DFT results

Formula & Symmetry & Functional & Result \\
\hline
rhombohedral VNi & R$\bar{3}$m, no. 166 & GGA-PBEsol & average volume per atom 11.6 A^3/atom \\
tetragonal Sc$_5$Sb$_4$Te & I4/m, no. 87 & PET-OMat-S (machine-learned potential) & formation energy per atom -0.99 eV/atom \\